Simulation summary

At the ωB97M-V//ωB97X-D3(BJ) level, dissociative ionization of gaseous TiCl<sub>3</sub>(OSiH<sub>3</sub>) to TiCl<sub>3</sub>⁺ + SiH<sub>3</sub>O + 2e⁻ by electron impact (remark: not checked against measurements) shows a thermochemical threshold energy at 0 K of 13.67 eV. According to B2GP-PLYP-D3(BJ)//ωB97X-D3(BJ), the gas-phase dissociative ionization e⁻ + nBuNH2 → NH2CH2CH2⁺ (rearranged) + C2H5 + 2 e⁻ (parent molecule: butylamine) (remark: this method's mean absolute error is over its lab check's limit) has a thermochemical threshold energy at 0 K of 8.83 eV. At the B2GP-PLYP-D3(BJ)//ωB97X-D3(BJ) level, the gas-phase dissociative ionization e⁻ + GeMe2(CF3) → GeMe(CF3)⁺ + CH3 + 2 e⁻ (remark: not checked against measurements) shows a thermochemical threshold energy at 0 K of 10.90 eV. According to B2GP-PLYP-D3(BJ)//ωB97X-D3(BJ), the gas-phase dissociative ionization e⁻ + Zr(NHMe)(OMe)3 → Zr(NHMe)(OMe)2 + OCH3⁺ (rearranged) + 2 e⁻ (remark: not checked against measurements) has a thermochemical threshold energy at 0 K of 12.09 eV. According to ωB97M-V//ωB97X-D3(BJ), the gas-phase dissociative ionization e⁻ + CaI → Ca + I⁺ + 2 e⁻ (remark: not checked against measurements) has a thermochemical threshold energy at 0 K of 12.92 eV. According to PBE0-D3(BJ)//ωB97X-D3(BJ), the gas-phase dissociative ionization e⁻ + Rh(thd)(CO)2 → Rh(CO)2⁺ + thd + 2 e⁻ (thd: 2,2,6,6-tetramethyl-3,5-heptanedionato) (remark: not checked against measurements; a ground state's spin is unsure) has a thermochemical threshold energy at 0 K of 12.02 eV. According to ωB97M-V//ωB97X-D3(BJ), the gas-phase dissociative ionization e⁻ + n-C3F7I → n-C3F7 + I⁺ + 2 e⁻ (parent molecule: heptafluoro-1-iodopropane) has a thermochemical threshold energy at 0 K of 12.47 eV. At the r2SCAN-D4//ωB97X-D3(BJ) level, the gas-phase dissociative electron attachment e⁻ + GeCl(NMe2) → Ge(NMe2)⁻ + Cl (remark: not checked against measurements; a ground state's spin is unsure) shows a thermochemical threshold energy at 0 K of 3.77 eV. At the ωB97M-V//ωB97X-D3(BJ) level, the gas-phase dissociative electron attachment e⁻ + Hacnac → CH3NHC(CH3)CHCO + CH3⁻ (parent molecule: 4-methylamino-3-penten-2-one) (remark: not checked against measurements) shows a thermochemical threshold energy at 0 K of 3.63 eV. At the ωB97M-V//ωB97X-D3(BJ) level, the gas-phase dissociative electron attachment e⁻ + BMeCl → BCl + CH3⁻ (remark: not checked against measurements) shows a thermochemical threshold energy at 0 K of 2.65 eV. According to B2GP-PLYP-D3(BJ)//ωB97X-D3(BJ), the gas-phase dissociative electron attachment e⁻ + GaMe2(O2CH) → GaMe2⁻ + O2CH (remark: not checked against measurements) has a thermochemical threshold energy at 0 K of 4.32 eV. According to ωB97M-V//ωB97X-D3(BJ), the gas-phase dissociative electron attachment e⁻ + TMDSO → (CH3)2SiHOSi(CH3)2 + H⁻ (parent molecule: 1,1,3,3-tetramethyldisiloxane) (remark: not checked against measurements) has a thermochemical threshold energy at 0 K of 3.30 eV. According to CCSD(T)//ωB97X-D3(BJ), the Pt⁻ + PF<sub>3</sub> channel in DEA to Pt(PF<sub>3</sub>) in the gas phase (remark: not checked against measurements; includes a large, rough spin-orbit shift) has a thermochemical threshold energy at 0 K of 0.89 eV. According to B2GP-PLYP-D3(BJ)//ωB97X-D3(BJ), the gas-phase dissociative ionization e⁻ + MnMe(CO) → MnMe + CO⁺ + 2 e⁻ (remark: not checked against measurements; spin-contaminated; a structure keeps a stray imaginary mode; a ground state's spin is unsure) has a thermochemical threshold energy at 0 K of 14.51 eV. According to r2SCAN-D4//ωB97X-D3(BJ), the gas-phase ion-pair formation e⁻ + La(tBu)Cl2 → LaCl2⁻ + tBu⁺ + e⁻ (remark: not checked against measurements) has a thermochemical threshold energy at 0 K of 7.85 eV. At the B2GP-PLYP-D3(BJ)//ωB97X-D3(BJ) level, the gas-phase electron-impact dissociative ionization GeF<sub>3</sub>Cl + e⁻ → Cl⁺ + GeF<sub>3</sub> + 2e⁻ (remark: not checked against measurements) shows a thermochemical threshold energy at 0 K of 16.86 eV.